| crystal | space group | system | theory | remark | result | measured |
|---|---|---|---|---|---|---|
| tetragonal intermetallic HoAgBi2 | P4/nmm | - | r2SCAN+rVV10 | 4f levels left out | computed energy gap 0.0 eV | - |
| orthorhombic Zr3GaO (zirconium gallium oxide) | Cmcm | - | r2SCAN+rVV10 | - | crystal density 7.10 g/cc; formation energy ΔEcp relative to the most competing phases -3 meV per atom; cohesion energy 6.30 eV per atom; DOS(EF) 0.47 per eV per atom | - |
| two-layer pseudowollastonite (CaSiO3) | C2/c | - | r²SCAN | - | crystal density 2.93 g/cc; formation energy ΔEcp relative to the most competing phases 17 meV per atom; cohesion energy 6.30 eV per atom | density = 2.905 g/cm³ (α, pseudowollastonite) |
| cubic In4GeSe4 | Pa-3 | - | HSE | - | computed Eg (direct) 1.52 eV; computed Eg (with SOC) 1.40 eV | - |
| rhombohedral CaCN2 | R-3m | - | r²SCAN | - | separation between the STH level and the top of the valence band 0.87 eV; energy gain upon hole self-trapping 0.16 eV | - |
| orthorhombic MoFeB (molybdenum iron boride) | Pnma | - | r²SCAN | - | E_f -0.3 eV per atom | - |
| orthorhombic Pd6Ag5Sb (palladium silver antimonide) | Immm | - | r²SCAN | - | V/N 16 A^3/atom | - |
| orthorhombic AlCl3 (aluminum chloride) | Cmcm | (021) facet | r²SCAN | - | surface energy 0.1 J/m^2 | - |
| tetragonal Sc2CoIr5B2 (scandium cobalt iridium boride) | P4/mbm | - | r²SCAN | - | largest local moment 2.40 Bohr magnetons; saturation magnetic polarisation Js 0.04 T; abs(P(EF)) 1 %; energy of the lowest non-ferromagnetic order relative to the ferromagnetic state -9 meV per magnetic atom | saturation moment per atom = 0.12 μB (approximate) |
| orthorhombic intermetallic Sc5MnRh6 | Immm | - | r²SCAN | - | magnetic moment per atom 0.4 μB/atom | - |
| CoSn3Ge8Te12 | P1 | - | r²SCAN | - | crystal density 6.01 g/cc; formation energy ΔEcp relative to the most competing phases 91 meV per atom; cohesion energy 3.07 eV per atom; DOS(EF) 0.19 per eV per atom | - |
| Rb2KYF6 | P21/c | - | r²SCAN | - | rigidity modulus 13 GPa; modulus of elasticity 35 GPa | - |